Calculations on a random distribution of Pt on the Ir sublattice of Ir [Fm-3m, No. 225] (c = 25.0/100 per lattice site) with r2SCAN on PBEsol geometries yield an approx. Ir share of PDOS(EF) of 77 % and an approx. Pt share of PDOS(EF) of 23 %.
Calculations on a random distribution of B on the N sublattice of TiN [Fm-3m, No. 225] (defect-to-lattice-site ratio 12.0:100, corresponding to 24% of the nitrogen positions) with r2SCAN on PBEsol geometries yield an approx. Ti share of PDOS(EF) of 86 %, an approx. N share of PDOS(EF) of 10 % and an approx. B share of PDOS(EF) of 4 %.
With r2SCAN on PBEsol geometries, we obtain for a random distribution of Mg on the Al sublattice of Al3Sc [Pm-3m, No. 221] (defect-to-lattice-site ratio 12.0:100, corresponding to 16% of the aluminum positions) an approx. Sc share of PDOS(EF) of 73 %, an approx. Al share of PDOS(EF) of 23 % and an approx. Mg share of PDOS(EF) of 4 %.
With r2SCAN on PBEsol geometries, we obtain for a random distribution of W on the Ni sublattice of NiSi [Pnma, No. 62] (defect-to-lattice-site ratio 3.1:100, corresponding to 6% of the nickel positions) an approx. Ni share of PDOS(EF) of 73 %, an approx. Si share of PDOS(EF) of 17 % and an approx. W share of PDOS(EF) of 10 %.
Calculations on a-Ru72Ta18C10 (generated by melt quenching) with r2SCAN on PBEsol geometries (remark: a learned potential made the glass) yield a Ru share of the Fermi-level PDOS (approx.) of 88 %, a Ta share of the Fermi-level PDOS (approx.) of 11 % and a C share of the Fermi-level PDOS (approx.) of 1 %.
Calculations on a-Ta72Si18C10 (generated by melt quenching) with r2SCAN on PBEsol geometries (remark: a learned potential made the glass) yield a Ta share of the Fermi-level PDOS (approx.) of 97 %, a Si share of the Fermi-level PDOS (approx.) of 2 % and a C share of the Fermi-level PDOS (approx.) of 1 %.
Calculations on a-Ti54Al36O10 (generated by melt quenching) with r2SCAN on PBEsol geometries (remark: a learned potential made the glass) yield a Ti share of the Fermi-level PDOS (approx.) of 96 %, an Al share of the Fermi-level PDOS (approx.) of 3 % and an O share of the Fermi-level PDOS (approx.) of 1 %.
With r2SCAN on PBEsol geometries, we obtain for randomly placed Cu atoms on Ru sites in Ru [P63/mmc] (3.1 per 100 lattice sites) an approx. Ru share of PDOS(EF) of 98 % and an approx. Cu share of PDOS(EF) of 2 %.
Calculations on randomly placed Zn atoms on Al sites in Al [Fm-3m] (12.0 per 100 lattice sites) with r2SCAN on PBEsol geometries yield an approx. Al share of PDOS(EF) of 79 % and an approx. Zn share of PDOS(EF) of 21 %.
Calculations on a random distribution of interstitial oxygen in CoSi [P213, No. 198] (6.2 for every 100 sites of the host lattice, starting from ferromagnetic order) with PBEsol yield an approx. Co share of PDOS(EF) of 92 %, an approx. Si share of PDOS(EF) of 5 % and an approx. O share of PDOS(EF) of 3 %.
With r2SCAN on PBEsol geometries, we obtain for randomly placed Mo atoms on W sites in W [Im-3m] (25.0 per 100 lattice sites) an approx. W share of PDOS(EF) of 72 % and an approx. Mo share of PDOS(EF) of 28 %.
Calculations on amorphous Ir54Ta36N10 (melt-quenched) with r2SCAN on PBEsol geometries (remark: a learned potential made the glass) yield an Ir share of the Fermi-level PDOS (approx.) of 63 %, a Ta share of the Fermi-level PDOS (approx.) of 35 % and a N share of the Fermi-level PDOS (approx.) of 2 %.
With r2SCAN on PBEsol geometries, we obtain for a-Ru36Si54O10 (generated by melt quenching) (remark: its elements have begun to separate, so it may depend on the cell's size; a learned potential made the glass) a Ru share of the Fermi-level PDOS (approx.) of 86 %, a Si share of the Fermi-level PDOS (approx.) of 13 % and an O share of the Fermi-level PDOS (approx.) of 1 %.
With r2SCAN on PBEsol geometries, we obtain for a random distribution of interstitial nitrogen in Ru2Al3 [I4/mmm, No. 139] (c = 6.0/100 per lattice site) an approx. Al share of PDOS(EF) of 11 %, an approx. Ru share of PDOS(EF) of 86 % and an approx. N share of PDOS(EF) of 4 %.
With r2SCAN on PBEsol geometries, we obtain for a random distribution of W on the Al sublattice of CuAl2 [I4/mcm, No. 140] (defect-to-lattice-site ratio 6.2:100, corresponding to 9% of the aluminum positions) an approx. Cu share of PDOS(EF) of 40 %, an approx. Al share of PDOS(EF) of 26 % and an approx. W share of PDOS(EF) of 35 %.
With r2SCAN on PBEsol geometries, we obtain for a-Ir35Ta65 (generated by melt quenching) (remark: not fully relaxed; a learned potential made the glass) an Ir share of the Fermi-level PDOS (approx.) of 28 % and a Ta share of the Fermi-level PDOS (approx.) of 72 %.